{"formula": "W2La2O9", "sg": "P-1", "case": "Bi_W defect (5-fold site), 1 out of 4", "xc": "GGA-PBEsol", "net spin magnetic moment per cell [Bohr magnetons]": 1, "largest local magnetic moment (spin contribution) [Bohr magnetons]": 0.362}